When the O_N defect in Nb5C4N (R-3m, no. 166) (1 in 4) is calculated with MACE-MPA-0 (machine-learned potential), the substitution energy E_sub is -1.13 eV.

We ran LDA on VOBr2 (Immm) and found that its cell volume per atom is 19.5 Å^3/atom.

When Sr2Ag4TeS3 (Amm2, no. 38) is calculated with LDA (remark: doubtful: it includes the strain energy of another functional's geometry), the E_form is -0.85 eV per atom.

We ran PBEsol on MgPt2Al (I4/mmm, no. 139) and found that its Debye temperature from elastic wave velocities is 317.9 K.

When the (11-20) surface of Ti4AuC2As (P-6m2) (6.2 Å film) is calculated with r2SCAN, the computed energy gap is 0.00 eV.

When HfFeP (Pnma, no. 62) is calculated with optB86b-vdW, the DOS near E_F (about ±0.4 eV) is 0.680 states/eV per atom.

When the (010) surface of In4GaAs2Sb3 (Imm2) (8.9 Å film) is calculated with HSE06, the computed energy gap is 0.88 eV.

When Cu2SnTe3 (Cm, no. 8) is calculated with r2SCAN, the a-axis length is 7.483 Å, the lattice parameter b is 12.99 Å and the lattice constant c is 4.363 Å.

When the Ga_Mo defect (next to 3 Se and 3 Te) in a sheet of TaMoSe3Te (1 in 6) is calculated with r2SCAN (remark: doubtful: a label or description may not fit the structure that was computed), the doped-site bond distance d_avg, averaged over the 6 nearest neighbours is 2.794 Å.

We ran mBEEF on PdPtCuAl (Fmmm, no. 69) and found that its E_form is -0.78 eV per atom.

We ran r²SCAN+SOC on HfTi2Cu3Ga3 (Amm2) and found that its E_form is -0.36 eV per atom.

We ran LDA+U on double perovskite Sr2CrNbO6 (remark: not the ground state) and found that its net spin moment is 0.30 μB per atom.

We ran HSE12s on Hf4Zr2GaBi2 (Amm2) and found that its computed energy gap is 0.00 eV.

We ran HSE06 on the Co_Ni^{×} defect (next to 2 Co, 6 Fe and 4 Ni) in Fe2CoNi3 (Cmmm, no. 65) (36-atom cell, from the pure elements) (remark: doubtful: it includes the strain energy of another functional's geometry) and found that its defect formation enthalpy ΔH_f is 0.36 eV.

When the Ga_Sn defect in SnSb2Te4 (R-3m, no. 166) (25% Ga) is calculated with r²SCAN+rVV10, the computed width of the largest electronic gap close to E_F is 0.263 eV and the computed occupied-unoccupied gap is 0.000 eV.

When the Ge_Al defect in Ir3RhAl4 (I4/mmm, no. 139) (1 in 16) is calculated with SG4 (remark: doubtful: it includes the strain energy of another functional's geometry), the substitution energy E_sub is 2.02 eV.

When HfIrCuAl (F-43m, no. 216) is calculated with LDA, the DOS near E_F (about ±0.2 eV) is 0.610 states/eV per atom and the average Fermi velocity is 4.093 10⁵ m/s.

We ran r²SCAN+D3(BJ) on AsP5 (Cm) and found that its cell volume per atom is 20.4 Å^3/atom.

When a neutral Mo vacancy (next to 6 S) in a sheet of Mo3S5Te (27-atom cell) is calculated with MS0 (remark: doubtful: the moment doesn't fit the electron count, so bands are partly filled on this k-mesh), the total spin moment m_s of the cell is 2.5 μ_B and the largest local magnetic moment (spin contribution) is 0.203 μ_B.

When the V_Ni^{×} defect (site 5 of 5) in MnPt3Ni8 (P2/m, no. 10) (24-atom cell) is calculated with PBEsol, the DOS near E_F (about ±0.4 eV) is 1.479 states/eV per atom, the degree of spin polarisation around E_F is -29.57 %, the total spin moment m_s of the cell is 17.18 μ_B and the largest local magnetic moment (spin contribution) is 3.259 μ_B.

When In8Sn3 (C2/m, no. 12) is calculated with r²SCAN+D3(BJ)-ATM (remark: doubtful: it includes the strain energy of another functional's geometry), the E_form is 0.05 eV per atom.

We ran HSE06 on the (110) face of Sr2AgGa (P4/mmm, no. 123) (8.1 Å film) and found that its computed energy gap is 0.00 eV.

We ran HISS+SOC on the (010) face of Pb3Sn2S2Te3 (Cm, no. 8) (6.5 Å film) and found that its VBM depth below vacuum is 4.66 eV.

We ran WC on the Mg_Si defect in chalcopyrite-type ZnSiP2 (1 in 10) and found that its computed width of the largest electronic gap close to E_F is 1.271 eV and its computed occupied-unoccupied gap is 0.000 eV. Experimentally, undoped ZnSiP2 (I-42d) has a band gap of 2.2 eV (approximate value).